Calculated properties

tetragonal Ta2B(101) on orthorhombic Tl2BeF4(001) by r2SCAN+rVV10 (remark: this method failed a lab check: work of separation) -> separation work 1.58 J m-2
Fm-3m Ag(111) on R-3c RhF3(0001), fit 2 by r2SCAN+rVV10 (remark: this method failed a lab check: work of separation) -> separation work 1.48 J m-2
tetragonal Cr5B3(101) on cubic ScPt(110) by r2SCAN+rVV10 -> separation work 3.70 J m-2, shortest nearest-neighbor distance across the interface 2.14 angstrom, contact potential difference (CPD) 1.23 eV
B2 TmTl(100) on hexagonal YSF(10-10) by r2SCAN+rVV10 (remark: this method failed a lab check: work of separation) -> separation work 1.49 J m-2
P4/nmm SrHCl(001) on Cmce LaOS(111), fit 2 by r2SCAN+rVV10 -> separation work 0.348 J m-2, shortest nearest-neighbor distance across the interface 3.04 angstrom, interface dipole (ID) 0.0498 eV
fcc Cu(111) on trigonal BaMg2As2(10-11) by r2SCAN+rVV10 (remark: this method failed a lab check: work of separation) -> separation work 1.16 J m-2
Cmc21 WP2(010) on I4/m Ti4O5(101) by r2SCAN+rVV10 -> separation work 3.24 J m-2, shortest nearest-neighbor distance across the interface 2.31 angstrom, contact potential difference (CPD) 1.65 eV
trigonal InSiTe3(0001) on rhombohedral Bi2Se3(0001) by r2SCAN+rVV10 -> separation work 0.290 J m-2, shortest nearest-neighbor distance across the interface 3.82 angstrom, interface dipole (ID) -0.106 eV